Computed values

We ran r2SCAN ΔSCF on r2SCAN+rVV10 geometries on a surface Ti atom (bonded to 5 N, and to Cl of the adsorbate; 0.1 Å below the adsorbate-free surface's top heavy atom; one of 4 alike) beside the adsorbed product of the step Si2Cl6 → SiCl3* + SiCl3* (SiCl3 = trichlorosilyl) on clean TiN(100) (coverage 0.86 per nm²) (remark: its lab check passed, but had no case like this; its calibration, in a metal, may not carry over; the product may have lower forms) and found that its Ti 2p3/2 binding energy (referenced to the Fermi level, calibrated to one measured line) is 454.94 eV.